With rev-vdW-DF2, we obtain for the reaction Zr(MeCp)* → Zr(cyclo[C(CH3)CHCCHCH])* + H* on Al-terminated D023-ZrAl3(110) (remark: this method missed its lab check) a forward barrier E$_{a}$,fwd, referenced to the adsorbed reactant of 1.78 eV. With rev-vdW-DF2, we obtain for Si$_{3}$H$_{8}$(a) → SiH$_{3}$SiH$_{2}$SiH$_{2}$(a) + H(a) on Si-terminated t-MoSi$_{2}$(112) predosed to a coverage of 6.5 Br atoms/nm² (1.24 nm² cell) (remark: this method missed its lab check on clean surfaces' barriers; the surface itself rearranges; the layer has a lower arrangement that the search missed; the layer rearranges into a higher form than its reference, and a lower one may exist) a forward barrier E$_{a}$,fwd, referenced to the adsorbed reactant of 1.11 eV. With rev-vdW-DF2, we obtain for the reaction Al(C2H5)2F* → Al(C2H5)2* + F* on Al/Ru-terminated RuAl(110) (remark: this method missed its lab check; the top lies below the separated reactants or products) a forward barrier E$_{a}$,fwd, referenced to the adsorbed reactant of 0.49 eV and a TS energy vs. gas-phase reactant of -1.56 eV. With optB88-vdW//rev-vdW-DF2, we obtain for the reaction Ir(C2H4)2(Cp)* → Ir(C2H4)2* + (Cp)* on Ir(111) precovered with 5.6 CO per nm² (1.61 nm² cell) (remark: the same calculation in rev-vdW-DF2 missed its lab check on clean surfaces' barriers; DFT didn't follow the whole path) a forward barrier E$_{a}$,fwd, referenced to the adsorbed reactant of 0.87 eV. With r²SCAN+rVV10//rev-vdW-DF2, we obtain for CH$_{3}$NH* → CH$_{2}$NH* + H* on Si-terminated HfSi(210) (b < c < a) (remark: the same calculation in rev-vdW-DF2 missed its lab check) a forward barrier E$_{a}$,fwd, referenced to the adsorbed reactant of 0.99 eV. With rev-vdW-DF2, we obtain for the surface reaction CH$_{3}$CHC_ads → CH$_{2}$CHC_ads + H_ads on C54-type TiSi$_{2}$(131) terminated by both Si and Ti atoms (axis convention a < b < c) (remark: this method missed its lab check) a forward barrier E$_{a}$,fwd, referenced to the adsorbed reactant of 0.35 eV. Calculations on the reaction SiH$_{2}$I$_{2}$* → SiH$_{2}$I* + I* on Si-terminated Mo$_{3}$Si(110) precovered with 3.0 CO per nm² (1.35 nm² cell) with optB88-vdW//rev-vdW-DF2 (remark: the same calculation in rev-vdW-DF2 missed its lab check on clean surfaces' barriers; it may split as it lands) yield a forward barrier E$_{a}$,fwd, referenced to the adsorbed reactant of 0.18 eV. With rev-vdW-DF2, we obtain for the reaction MoH2(NH3)Cp2* → MoH(NH3)Cp2* + H* on Mo/N-terminated β-Mo2N(001) (remark: this method missed its lab check; an adsorbate's ring lies on the surface, and has nearly left its metal; the barrier may be far too high, as the path may not begin at the reactant's lowest pose) a forward barrier E$_{a}$,fwd, referenced to the adsorbed reactant of 0.85 eV. Calculations on NH$_{3}$* → NH$_{2}$* + H* on Ru(10$\bar{1}$5) with 1.2 chd per nm² (1.69 nm² cell, chd: 1,3-cyclohexadiene) with RPBE//rev-vdW-DF2 yield a forward barrier E$_{a}$,fwd, referenced to the adsorbed reactant of 1.21 eV and a reverse reaction barrier with respect to separately adsorbed products of 1.72 eV. Calculations on the reaction CH3C(O)CHCCCH* → CH2C(O)CHCCCH* + H* on Rh(100) with r²SCAN+rVV10//rev-vdW-DF2 (remark: the same calculation in rev-vdW-DF2 missed its lab check) yield a forward barrier E$_{a}$,fwd, referenced to the adsorbed reactant of 0.35 eV. With rev-vdW-DF2, we obtain for the reaction Zr(MeCp)2(CH3)* → Zr(MeCp)2* + CH3* on Si-terminated ZrSi2(021) (axes c < a < b) (remark: this method missed its lab check; the barrier may be too low, as DFT didn't follow the whole path) a forward barrier E$_{a}$,fwd, referenced to the adsorbed reactant of 0.49 eV. Calculations on the splitting of adsorbed Al(CH$_{3}$CH(CH$_{2}$)CH$_{3}$)2F into surface-bound Al(CH$_{3}$CH(CH$_{2}$)CH$_{3}$)2 and one fluorine adatom on the aluminum-terminated (100) face of NiAl with rev-vdW-DF2 (remark: this method missed its lab check) yield a forward barrier E$_{a}$,fwd, referenced to the adsorbed reactant of 0.50 eV and a TS energy vs. gas-phase reactant of -1.91 eV. With rev-vdW-DF2, we obtain for the reaction Cu(cod)* → Cu(cyclo[CH2CH2CHCHCH2CHCHCH])* + H* on Al/Cu-terminated η2-CuAl(001) (axes b < c < a) (cod: 1,5-cyclooctadiene) (remark: this method missed its lab check; the barrier may be too low, as DFT didn't follow the whole path) a forward barrier E$_{a}$,fwd, referenced to the adsorbed reactant of 1.10 eV. With RPBE//rev-vdW-DF2, we obtain for the surface reaction SiH$_{4}$* → SiH$_{3}$* + H* on the (110) face of CsCl-type RuSi with mixed Ru–Si termination and 3.1 preadsorbed PF$_{3}$ per nm² (0.97 nm² cell) a forward barrier E$_{a}$,fwd, referenced to the adsorbed reactant of 0.32 eV, a reverse reaction barrier with respect to separately adsorbed products of 0.41 eV, a TS energy vs. gas-phase reactant of -0.12 eV and a ΔΔE_TS (covered − clean, each vs. gas phase) of 0.41 eV. Calculations on breakdown of (CH₃)₂NNH₂* into N(CH₃)₂* and NH₂* on an Mo(110) surface carrying a preadsorbed Cl layer of 8.0 atoms per nm² (A = 1.12 nm²) with rev-vdW-DF2 (remark: this method missed its lab check on clean surfaces' barriers; the layer rearranges into a higher form than its reference, and a lower one may exist; the barrier may be too high, as the path starts above the reactants' lowest state) yield a forward barrier E$_{a}$,fwd, referenced to the adsorbed reactant of 0.84 eV. Calculations on the formation of N(CH$_{3}$)$_{2}$* and SiH$_{3}$* from SiH$_{3}$N(CH$_{3}$)$_{2}$* on the Si-terminated (111) face of CoSi$_{2}$ precoated with silicon at 16.1 at./nm² (1.12 nm² cell) with RPBE//rev-vdW-DF2 (remark: the reactant is unbound in this method, so this means little) yield a forward barrier E$_{a}$,fwd, referenced to the adsorbed reactant of 0.36 eV. Calculations on AlH$_{3}$Cl* dissociating to AlH$_{2}$Cl* + H* on Al/Cu-terminated θ-CuAl$_{2}$(101) with r²SCAN+rVV10//rev-vdW-DF2 (remark: the same calculation in rev-vdW-DF2 missed its lab check) yield a forward barrier E$_{a}$,fwd, referenced to the adsorbed reactant of 0.24 eV. With RPBE//rev-vdW-DF2, we obtain for the reaction RhCl(CO)$_{2}$* → RhCl(CO)* + CO* on Al/Rh-terminated RhAl(110) precovered with 11.9 H per nm² (1.01 nm² cell) (remark: the saddle has no imaginary mode on a rigid slab) a forward barrier E$_{a}$,fwd, referenced to the adsorbed reactant of 0.87 eV, a TS energy vs. gas-phase reactant of -0.79 eV and a ΔΔE_TS (covered − clean, each vs. gas phase) of 0.89 eV. With r²SCAN+rVV10//rev-vdW-DF2, we obtain for the SiH$_{2}$Cl$_{2}$* → SiH$_{2}$Cl* + Cl* step on TaSi$_{2}$(10$\bar{1}$2) with Si termination and 9.2 Cl per nm² preadsorbed (1.53 nm² cell) (remark: the same calculation in rev-vdW-DF2 missed its lab check on clean surfaces' barriers; the surface itself rearranges; the layer rearranges into a lower form than its reference; it may split as it lands; the layer has a lower arrangement that the search missed; counts from the reactant's rearranged layer; the top may be too high, as its layer is in a higher form than the reactant's; may include a further rebuilding of the surface; the layer is metastable; only an estimate, as no saddle converged) a forward barrier E$_{a}$,fwd, referenced to the adsorbed reactant of 2.97 eV. Calculations on the decomposition of PF$_{3}$* into PF$_{2}$* and F* over Ni/Si-terminated NiSi(010) (lattice constants ordered b < a < c) with r²SCAN+rVV10//rev-vdW-DF2 (remark: the same calculation in rev-vdW-DF2 missed its lab check) yield a forward barrier E$_{a}$,fwd, referenced to the adsorbed reactant of 0.51 eV and a TS energy vs. gas-phase reactant of -0.82 eV. With rev-vdW-DF2, we obtain for the reaction SiH2F2* → SiHF2* + H* on Si-terminated Mo5Si3(110) (remark: this method missed its lab check; the barrier may be too low, as DFT didn't follow the whole path; it probably has a faster way to split) a forward barrier E$_{a}$,fwd, referenced to the adsorbed reactant of 0.03 eV and a TS energy vs. gas-phase reactant of -1.17 eV. With rev-vdW-DF2, we obtain for Nb(CH$_{3}$)$_{3}$Cl$_{2}$* dissociation to Nb(CH$_{3}$)$_{2}$Cl$_{2}$* and CH$_{3}$* on the Si-terminated NbSi$_{2}$(10$\bar{1}$2) surface at a precoverage of 7.8 Cl nm⁻² (1.53 nm² cell) (remark: this method missed its lab check on clean surfaces' barriers; the surface itself rearranges; an adsorbed state may be short-lived; the layer has a lower arrangement that the search missed; DFT didn't follow the whole path) a forward barrier E$_{a}$,fwd, referenced to the adsorbed reactant of 0.57 eV.